[PBEsol+D3] C₆H₆N₂O₂ [Pna2₁]: conduction-band effective mass = 3.09 m0
[r2SCAN+rVV10] C₇H₉NO₂S [P1], at 2 GPa (remark: doubtful): conduction-band effective mass = 1.85 m0
[MS0] CdSnSSe [P6₃mc]: conduction-band effective mass = 0.77 m0
[HSE06] tantalum iridium phosphide (Ta₄Ir₅P₅) [I4̄], at 4 GPa (remark: doubtful): conduction-band effective mass = 0.49 m0
[HSE06] Mg₄ZnSSe₄ [P1], [001] axis strained uniaxially by -2%: conduction-band effective mass = 0.20 m0
[LDA] C₄H₃BrN₂ [P2₁/c], at 2 GPa: conduction-band effective mass = 3.28 m0
[PBEsol] rubidium lead bromide (Rb₂PbBr₄) [C2/m] (remark: doubtful): conduction-band effective mass = 0.59 m0
[PBEsol] aluminum selenide (Al₂Se₃) [Pna2₁], +1.6% strain along [100], no Poisson relaxation: conduction-band effective mass = 0.12 m0
[PBEsol] K₂PdF₃Cl [Amm2] (remark: doubtful): conduction-band effective mass = 1.63 m0
[rVV10] C6H5BrN2 [P-1] (remark: doubtful): conduction-band effective mass = 5.53 m0
[v2-sregTM] C₁₀H₁₅N₃S₈ [P1] (remark: doubtful): conduction-band effective mass = 3.19 m0
[GLLB-SC] monoclinic Ba₂BiTaO₆, (010)-plane biaxial strain: +3%: conduction-band effective mass = 0.61 m0
[r2SCAN+rVV10] MnGeO₂ [Cmc2₁]: conduction-band effective mass = 0.53 m0
[MN15-L] Cs₂TiF₂I₄ [C2/m] (remark: doubtful): conduction-band effective mass = 2.08 m0
[HSE06+D3] C₁₀H₆Te₂ [P1̄], -3.6% (001) biaxial strain, out-of-plane dimension fixed: conduction-band effective mass = 1.53 m0
[r2SCAN+D3(BJ)] Xe [Im-3m]: conduction-band effective mass = 0.41 m0